Calculated properties

Calculations on Er on a BeTe(110) substrate with r2SCAN with HSE06 band edges (remark: this method failed a lab check: a barrier's change between two contacts on one III–V crystal; this method failed a lab check: a barrier's change between two nitrides or other such compounds on Si or Ge; 4f levels left out) yield a barrier height ΦBn of 0.81 eV and a barrier height ΦBp of 1.59 eV. With r2SCAN+rVV10 with HSE06 band edges, we obtain for CsCl-type YbPd(110) on top of cubic Cu3TaSe4(110) (remark: this method failed a lab check: a barrier's change between two metals on one substrate) a barrier height ΦBn of 0.48 eV and a barrier height ΦBp of 1.91 eV. Calculations on the Cr(100)/GeSe monolayer contact with r2SCAN+rVV10 with HSE06 band edges (remark: the sheet didn't stay whole; this method failed a lab check: a barrier's change between two contacts, against spectra) yield a barrier height ΦBn of 0.20 eV and a barrier height ΦBp of 1.67 eV. Calculations on monoclinic TaAs2(20-1) on top of tetragonal CdSiAs2(110) with r2SCAN+rVV10 with HSE06 band edges (remark: this method failed a lab check: a barrier's change between two metals on one substrate) yield a barrier height ΦBn of 0.69 eV and a barrier height ΦBp of 0.77 eV. With r2SCAN+rVV10 with HSE06 band edges, we obtain for hexagonal Pt2Si3(10-10) on top of monoclinic HfSe3(101) (remark: this method failed a lab check: a barrier's change between two metals on one substrate) a barrier height ΦBn of 0.83 eV and a barrier height ΦBp of 0.00 eV. Calculations on K on a GaSb(001) substrate with r2SCAN with HSE06 band edges (remark: this method failed a lab check: a barrier's change between two contacts on one III–V crystal; this method failed a lab check: a barrier's change between two nitrides or other such compounds on Si or Ge) yield a barrier height ΦBn of 0.00 eV and a barrier height ΦBp of 0.54 eV. With r2SCAN with HSE06 band edges, we obtain for HfSn on an AlAs(001) substrate (remark: this method failed its lab check) a barrier height ΦBn of 0.80 eV and a barrier height ΦBp of 1.20 eV. Calculations on hexagonal PdTe(10-10) on top of tetragonal BaHfN2(001) with r2SCAN+rVV10 with HSE06 band edges (remark: this method failed a lab check: a barrier's change between two metals on one substrate) yield a barrier height ΦBn of 1.74 eV and a barrier height ΦBp of 0.40 eV.